crystal	symmetry	functional	result
Sr2Ga2Sn3	C2/m	r2SCAN meta-GGA	size of the Ga NMR quadrupolar coupling CQ 18.6 MHz; highest zero-field quadrupole resonance frequency of the Ga nuclei 9.33 MHz
Ba2MnNbO6	I4/mmm	r²SCAN+U	formation energy from the elements -3.01 eV atom⁻¹
Sc5TeSe4	Immm, no. 71	r2SCAN meta-GGA	G-modulus 41.3 GPa; elastic modulus 106 GPa; Poisson's ratio 0.29; ρ 5.19 g/cm³; bulk modulus (K) 82.5 GPa; A^U 2.1
Y2Ga3Al3	Pmmm, no. 47	r2SCAN meta-GGA	volume-normalised absorption cross-section of a small spherical particle in water over 400–700 nm 9.1 μm²/μm³; volume-normalised absorption cross-section of a small spherical particle in water over 700–1350 nm 4.7 μm²/μm³